DFT results

LAK with a full core hole on r2SCAN geometries predicts that an O atom (neighbours Ga at 1.86 Å (which has 4 O), Ga at 1.91 Å (5 O), Zn at 2.00 Å (4 O)) in amorphous InGaZnO4 (cooled at 3 K/ps) (defect-free, quenched sample 3, 1 eV broadening, energy scale calibrated to ZnO's measured peak) (remark: such values missed their lab check; a learned potential made the glass) has an onset of the O K-edge absorption (where the cross-section reaches 0.25 Mb) of 532.43 eV, a centroid of the O K-edge absorption (over 528 to 548 eV) of 538.64 eV, a peak energy of the O K-edge absorption (1st of 3 peaks) of 534.8 eV, a peak energy of the O K-edge absorption (2nd of 3 peaks) of 538.6 eV and a peak energy of the O K-edge absorption (3rd of 3 peaks) of 540.5 eV.